DFT results

PET-OMat-S (machine-learned potential) predicts that LaGa6Al (P4/mmm) has a frequency of the lowest Γ-point optical mode (negative values denote imaginary frequencies) of 13.66 cm^-1.

GGA-PBEsol predicts that Pd3 Ta1 (Pmmn) has a frequency of the lowest Γ-point optical mode (negative values denote imaginary frequencies) of 99.18 cm^-1.